First-principles data

Pd2ZrSrSb2 in R3m, rhombohedral, neutral Zr_Sb (3-fold site), cell size N_atoms = 24 / GGA-PBEsol (remark: doubtful: the moment doesn't fit the electron count, so bands are partly filled on this k-mesh) / net μ_spin per cell 0.788 μ_B / largest local magnetic moment (spin contribution) 0.146 μ_B
nickel metaphosphate (NiP2O6) in P-31m, trigonal, neutral V_O, cell size N_atoms = 27 / GGA-PBEsol (remark: not the ground state) / net μ_spin per cell 6 μ_B / largest local magnetic moment (spin contribution) 1.628 μ_B
Ga2In2P3Sb in Cmm2, orthorhombic, neutral Ga_Sb, cell size N_atoms = 32 / GGA-PBE / net μ_spin per cell 0.001 μ_B / largest local magnetic moment (spin contribution) 0.000 μ_B
SiGe5N8 in Pm, monoclinic, neutral V_N (site 1 of 8), cell size N_atoms = 28 / GGA-PBE (remark: doubtful: the moment doesn't fit the electron count, so bands are partly filled on this k-mesh) / net μ_spin per cell 0.851 μ_B / largest local magnetic moment (spin contribution) 0.100 μ_B
InBiS3, Sn_In in a sheet, 1/7 substitution / r2SCAN+rVV10 / net μ_spin per cell 1 μ_B / largest local magnetic moment (spin contribution) 0.173 μ_B
germanium nitride (Ge3N4) in I-43d, cubic, neutral V_Ge, cell size N_atoms = 28 / mBJ / net μ_spin per cell 4 μ_B / largest local magnetic moment (spin contribution) 0.590 μ_B
Ge3Si3N8 in Pm, monoclinic, Al_Ge (site 2 of 3), 1/6 substitution / revPBE (remark: doubtful) / net μ_spin per cell 0.446 μ_B / largest local magnetic moment (spin contribution) 0.131 μ_B
wurtzite AlN in P63mc, neutral N interstitial, 48-atom cell / GGA-PBEsol / net μ_spin per cell 1 μ_B / largest local magnetic moment (spin contribution) 0.259 μ_B
InScYN3 in Imm2, orthorhombic, Ba_Y, 1/5 substitution / mBJ / net μ_spin per cell 1 μ_B / largest local magnetic moment (spin contribution) 0.211 μ_B
BiAgCs2F6 in Fm-3m, cubic, neutral V_Cs, cell size N_atoms = 30 / GGA-PBEsol (remark: doubtful) / net μ_spin per cell 0.247 μ_B / largest local magnetic moment (spin contribution) 0.055 μ_B
hafnium titanate (HfTiO4) in P-42_1m, tetragonal, neutral Li_i, cell size N_atoms = 24 / GGA-PBEsol (remark: doubtful) / net μ_spin per cell 1 μ_B / largest local magnetic moment (spin contribution) 0.222 μ_B
strontium stannate (SrSnO3) in Imma, orthorhombic, N_O (3-fold site), 1/24 substitution / GGA-PBE / net μ_spin per cell 1 μ_B / largest local magnetic moment (spin contribution) 0.633 μ_B
zirconium titanate (ZrTiO4) in Pmc2_1, orthorhombic, neutral V_Ti, cell size N_atoms = 24 / r²SCAN / net μ_spin per cell 4 μ_B / largest local magnetic moment (spin contribution) 0.911 μ_B
tetragonal barium peroxide, Lu_Ba, 1/8 substitution / GGA-PBE / net μ_spin per cell 0.999 μ_B / largest local magnetic moment (spin contribution) 0.459 μ_B
sodium bismuthide (Na3Bi) in Fm-3m, cubic, neutral V_Na (next to 4 Bi and 4 Na), cell size N_atoms = 32 / r²SCAN (remark: doubtful) / net μ_spin per cell 0.249 μ_B / largest local magnetic moment (spin contribution) 0.027 μ_B
wurtzite GeC in P63mc, Co substituting for Ge, 1 in 24 / GGA-PBEsol / net μ_spin per cell 1 μ_B / largest local magnetic moment (spin contribution) 0.646 μ_B
marcasite FeS2 in Pnnm, Cl substituting for S, under +2% of biaxial strain in the (001) plane, 1 in 16 / RPBE / net μ_spin per cell 0.999 μ_B / largest local magnetic moment (spin contribution) 0.303 μ_B
Sr3Fe2O5Br2 in I4/mmm, Cd substituting for Fe, 1 in 4 / LDA (remark: not the ground state) / net μ_spin per cell 12.7 μ_B / largest local magnetic moment (spin contribution) 3.594 μ_B
Al2PAs in P3m1, trigonal, neutral V_Al (next to 3 As and 1 P), cell size N_atoms = 36 / GGA-PBE / net μ_spin per cell 1.074 μ_B / largest local magnetic moment (spin contribution) 0.165 μ_B
W2S3Se in P-6m2, hexagonal, Ta_W (site 3 of 3), 25% Ta-doped / GGA-PBE (remark: doubtful) / net μ_spin per cell 0.138 μ_B / largest local magnetic moment (spin contribution) 0.046 μ_B
galena (lead sulfide) in Fm-3m, cubic, neutral Pb_S, cell size N_atoms = 54 / revTPSS (remark: doubtful: the moment doesn't fit the electron count, so bands are partly filled on this k-mesh) / net μ_spin per cell 1 μ_B / largest local magnetic moment (spin contribution) 0.327 μ_B
rock-salt lead telluride, Bi_Te, 1/16 substitution / GGA-PBE (remark: doubtful) / net μ_spin per cell 0.006 μ_B / largest local magnetic moment (spin contribution) 0.001 μ_B
Al2BP3 in I-4m2, tetragonal, neutral P_i, cell size N_atoms = 30 / GGA-PBE / net μ_spin per cell 1 μ_B / largest local magnetic moment (spin contribution) 0.599 μ_B
2H-WSSe, Re_W, 1/8 substitution / r2SCAN0 (remark: doubtful) / net μ_spin per cell 0.500 μ_B / largest local magnetic moment (spin contribution) 0.264 μ_B
HfZrSSe3 in P3m1, neutral Hf vacancy, 24-atom cell / PBE+D3(BJ) (remark: doubtful: the moment doesn't fit the electron count, so bands are partly filled on this k-mesh) / net μ_spin per cell 2.152 μ_B / largest local magnetic moment (spin contribution) 0.156 μ_B
ZnMgSe2 in P3m1, trigonal, Cu_Zn, 1/9 substitution / r²SCAN / net μ_spin per cell 1 μ_B / largest local magnetic moment (spin contribution) 0.348 μ_B
GaInSe2, neutral V_Ga in a sheet, cell size N_atoms = 48 / GGA-PBEsol / net μ_spin per cell 0.994 μ_B / largest local magnetic moment (spin contribution) 0.075 μ_B
KCsHCl in P4mm, tetragonal, S_Cl, 1/8 substitution / r2SCAN+D3(BJ) (remark: doubtful) / net μ_spin per cell 0.349 μ_B / largest local magnetic moment (spin contribution) 0.169 μ_B
α-quartz silica in P3_121, trigonal, Sb_Si, 16.7% Sb-doped / GGA-PBEsol / net μ_spin per cell 1 μ_B / largest local magnetic moment (spin contribution) 0.218 μ_B
HfCdAs2O8 in I-4m2, tetragonal, Ge_As (site 1 of 2), 1/6 substitution / GGA-PBEsol / net μ_spin per cell 1 μ_B / largest local magnetic moment (spin contribution) 0.095 μ_B
TiSrO2Se in P4mm, tetragonal, neutral Ti_Sr, cell size N_atoms = 30 / GGA-PBEsol (remark: doubtful: the moment doesn't fit the electron count, so bands are partly filled on this k-mesh) / net μ_spin per cell 1.038 μ_B / largest local magnetic moment (spin contribution) 0.297 μ_B
ilmenite-type NiMnO3, neutral V_Mn, cell size N_atoms = 40 / r²SCAN / net μ_spin per cell 7 μ_B / largest local magnetic moment (spin contribution) 2.437 μ_B